orthorhombic Sn2Ni (Pnma, No. 62) / PET-OMat-S (machine-learned potential) / softest optical mode frequency at q = 0 (negative if unstable) 16.46 cm⁻¹
trigonal NiPdK2H6 (P-3m1, No. 164) / PET-OMat-S (machine-learned potential) / softest optical mode frequency at q = 0 (negative if unstable) 59.18 cm⁻¹
cubic InCuCoNb (F-43m, No. 216) / MACE-MPA-0 (machine-learned potential) / softest optical mode frequency at q = 0 (negative if unstable) 114.0 cm⁻¹
monoclinic Mg6SSe5 (C2/m, No. 12) / MACE-MPA-0 (machine-learned potential) / softest optical mode frequency at q = 0 (negative if unstable) 90.73 cm⁻¹
triclinic CuGd3O6 (P-1, No. 2) / DFT (PBEsol) / softest optical mode frequency at q = 0 (negative if unstable) 69.63 cm⁻¹
tetragonal Co2Ti3 (P4/mmm, No. 123) / DFT (PBEsol) / softest optical mode frequency at q = 0 (negative if unstable) 65.94 cm⁻¹
rhombohedral Bi2AsS (R-3m, No. 166) / PET-OMat-S (machine-learned potential) / softest optical mode frequency at q = 0 (negative if unstable) -34.77 cm⁻¹
Y2NO (R-3m) / SevenNet-0 (machine-learned potential) / softest optical mode frequency at q = 0 (negative if unstable) 131.8 cm⁻¹
tetragonal PtCo (P4/nmm, No. 129) / PET-OMat-S (machine-learned potential) / softest optical mode frequency at q = 0 (negative if unstable) 85.50 cm⁻¹
orthorhombic PtKRbTe2 (Imm2, No. 44) / DFT (PBEsol) / softest optical mode frequency at q = 0 (negative if unstable) 44.27 cm⁻¹
trigonal In3NiPd (P-3m1, No. 164) / PET-OMat-S (machine-learned potential) / softest optical mode frequency at q = 0 (negative if unstable) 54.48 cm⁻¹
tetragonal CoMn2 (I4_1/amd, No. 141) / MEAM (force field) (remark: not the ground state) / softest optical mode frequency at q = 0 (negative if unstable) 79.73 cm⁻¹
monoclinic CuSnBaSe3 (P2_1/m, No. 11) / MACE-MPA-0 (machine-learned potential) / softest optical mode frequency at q = 0 (negative if unstable) 36.83 cm⁻¹
monoclinic Cd3MgSSe3 (Cm, No. 8) / DFT (PBEsol) / softest optical mode frequency at q = 0 (negative if unstable) 36.32 cm⁻¹
cubic Zn2AgSc (F-43m, No. 216) / DFT (PBEsol) / softest optical mode frequency at q = 0 (negative if unstable) 120.6 cm⁻¹
BaBiS2F (P4/nmm) / SevenNet-l3i5 (machine-learned potential) / softest optical mode frequency at q = 0 (negative if unstable) -99.44 cm⁻¹
rhombohedral Zn3Ni2Pd2 (R-3m, No. 166) / DFT (PBEsol) / softest optical mode frequency at q = 0 (negative if unstable) 93.65 cm⁻¹
monoclinic Al2Ca3Ge4 (C2/m, No. 12) / PET-OMat-S (machine-learned potential) / softest optical mode frequency at q = 0 (negative if unstable) 67.64 cm⁻¹
tetragonal InRu2Y3 (P4/mmm, No. 123) / PET-OMat-S (machine-learned potential) / softest optical mode frequency at q = 0 (negative if unstable) 61.63 cm⁻¹
hexagonal AlGaTa4C2 (P-6m2, No. 187) / DFT (PBEsol) / softest optical mode frequency at q = 0 (negative if unstable) 63.55 cm⁻¹
ScRuIn (I4mm) / PET-OMat-S (machine-learned potential) / softest optical mode frequency at q = 0 (negative if unstable) 135.3 cm⁻¹
monoclinic Ga3TeSeS (Cm, No. 8) / PET-OMAD-S+D3(BJ) (machine-learned potential) / softest optical mode frequency at q = 0 (negative if unstable) 46.48 cm⁻¹
tetragonal ZnMn2V (P4/mmm, No. 123) / DFT (r2SCAN) (remark: doubtful) / softest optical mode frequency at q = 0 (negative if unstable) 169.4 cm⁻¹
FeCoPd4 (P4/mmm) / PET-OMat-S (machine-learned potential) / softest optical mode frequency at q = 0 (negative if unstable) 76.24 cm⁻¹